First-principles data

According to HSE06 hybrid DFT, the complex formed by N on the O site and Ta on the Hf site (N_O–Ta_Hf) in HfO2 (space group Pca21, #29) (charge +1, spin 1/2, on the O site with 3 Hf at a mean 2.10 Å, about C1 symmetry, nucleus: Ta with 1 N at 2.00 Å and 6 O at 2.02 to 2.15 Å, part of the defect, 2.0 Å from the atom with the most spin) (remark: transition-metal guests' couplings missed their lab check; the PAW potential made test molecules' isotropic parts too large; the electron may be partly the host's own; the isotropic part lacks core polarization; in a test radical the isotropic part was over 25% off the all-electron value) has a Fermi contact term of the ¹⁸¹Ta hyperfine coupling of -80.9 MHz.